Calculated properties

Q: What does CCSD(T)//ωB97X-D3(BJ) give for gas-phase negative ion formation via e⁻ + TiCl4(CO) → TiCl3(CO)⁻ + Cl (remark: not checked against measurements; some of this molecule's thresholds have a large triples correction)?
A: The thermochemical threshold Eth(0 K) is 0.84 eV.